Computed values

At the r2SCAN + T-matrix and Boltzmann transport level, Sr on Ge's site in diamond-cubic Ge (space group Fd-3m) (charge -2, Sr relaxed off the site, like an interstitial beside a vacancy, no free-carrier scattering, 1e20 defects/cm³) (remark: this method missed its lab check on dopants that give free carriers; rough, as an atom is too loosely held to be harmonic) shows a phonon thermal conductivity at 200 K of 26.8 W/(m·K), a phonon thermal conductivity at 400 K of 17.5 W/(m·K) and a phonon thermal conductivity at 600 K of 13.4 W/(m·K). According to r2SCAN + T-matrix and Boltzmann transport, B on N's site in wurtzite GaN (space group P63mc) (charge -1, 1 unpaired electron, no free-carrier scattering, 1e20 defects/cm³, averaged over directions) (remark: this method missed its lab check on dopants that give free carriers; the defect's scattering is probably a little low; leaves out scattering by the defect's spin or reorientation; the change in the bonds probably reaches beyond the atoms calculated) has a phonon thermal conductivity at 200 K of 135 W/(m·K), a phonon thermal conductivity at 400 K of 84.1 W/(m·K) and a phonon thermal conductivity at 600 K of 63.1 W/(m·K). According to r2SCAN + T-matrix and Boltzmann transport, interstitial Ni in zinc-blende InP (space group F-43m) (charge +1, 1 unpaired electron, no free-carrier scattering, 1e20 defects/cm³) (remark: this method missed its lab check on dopants that give free carriers; the defect's scattering is probably a little low; leaves out scattering by the defect's spin or reorientation) has a phonon thermal conductivity at 200 K of 35.5 W/(m·K), a phonon thermal conductivity at 400 K of 20.1 W/(m·K) and a phonon thermal conductivity at 600 K of 14.1 W/(m·K). According to r2SCAN + T-matrix and Boltzmann transport, a Sc-for-C substitution in 4H-carborundum (space group P63mc) (4H, Sc displaced from the h C lattice site like an interstitial adjacent to a vacancy, +3 charge state, 2 unpaired electrons, no free-carrier scattering, defect density 1×10²⁰ /cm³, directional average) (remark: this method missed its lab check on dopants that give free carriers; the defect's scattering is probably a little low; leaves out scattering by the defect's spin or reorientation) has a phonon thermal conductivity at 200 K of 232 W/(m·K), a phonon thermal conductivity at 400 K of 105 W/(m·K) and a phonon thermal conductivity at 600 K of 74.1 W/(m·K). At the PBEsol (partly with r2SCAN force constants) + T-matrix and Boltzmann transport level, a Pt-for-Ga substitution in ZB gallium monoarsenide ([defect] = 1×10²⁰ cm⁻³, q = +1, ignoring scattering from mobile carriers) (remark: the same calculation in r2SCAN missed its lab check on dopants that give free carriers; the defect's scattering is probably a little low; rough, as its electronic state depends on the k-points; the force constants are rough; sensitive to a small gap between the defect's levels) shows a phonon thermal conductivity at 200 K of 16.9 W/(m·K), a phonon thermal conductivity at 400 K of 10.7 W/(m·K) and a phonon thermal conductivity at 600 K of 7.93 W/(m·K). At the r2SCAN + T-matrix and Boltzmann transport level, a Ni substitutional in carbon (C) (space group Fd-3m) ([defect] = 1×10²⁰ cm⁻³, q = +2, ignoring scattering from mobile carriers) (remark: this method missed its lab check on dopants that give free carriers) shows a phonon thermal conductivity at 200 K of 987 W/(m·K), a phonon thermal conductivity at 400 K of 523 W/(m·K) and a phonon thermal conductivity at 600 K of 441 W/(m·K). At the HSE06 (partly with r2SCAN force constants) + T-matrix and Boltzmann transport level, Rh on In's site in ZnInGaO4 (space group R3m) (ordered model, neutral, 1e20 defects/cm³, averaged over directions) (remark: the same calculation in r2SCAN missed its lab check; the real, disordered material conducts heat much less well) shows a phonon thermal conductivity at 200 K of 40.1 W/(m·K), a phonon thermal conductivity at 400 K of 16.6 W/(m·K) and a phonon thermal conductivity at 600 K of 10.4 W/(m·K). According to r2SCAN + T-matrix and Boltzmann transport, a Pb-for-Si substitution in beta-trisilicon tetranitride (direction-averaged, at a neutral defect density of 1e20 cm^-3) (remark: this method missed its lab check; this method makes the pure crystal's conductivity far too high) has a phonon thermal conductivity at 200 K of 63.2 W/(m·K), a phonon thermal conductivity at 400 K of 45.8 W/(m·K) and a phonon thermal conductivity at 600 K of 35.9 W/(m·K). At the PBEsol (partly with r2SCAN force constants) + T-matrix and Boltzmann transport level, a Pb-for-In substitution in c-diindium trioxide (C2 site of the In sublattice, net charge +1, 1x10^20 defects per cm^3, ignoring scattering by free electrons and holes) (remark: the same calculation in r2SCAN missed its lab check on dopants that give free carriers; the defect's scattering is probably a little low) shows a phonon thermal conductivity at 200 K of 19.3 W/(m·K), a phonon thermal conductivity at 400 K of 8.68 W/(m·K) and a phonon thermal conductivity at 600 K of 5.86 W/(m·K). At the HSE06 (partly with r2SCAN force constants) + T-matrix and Boltzmann transport level, Sn on Zn's site in ZnTe (space group F-43m) (neutral, Sn relaxed off the site, like an interstitial beside a vacancy, 1e20 defects/cm³) (remark: the same calculation in r2SCAN missed its lab check) shows a phonon thermal conductivity at 200 K of 10.5 W/(m·K), a phonon thermal conductivity at 400 K of 6.50 W/(m·K) and a phonon thermal conductivity at 600 K of 4.68 W/(m·K).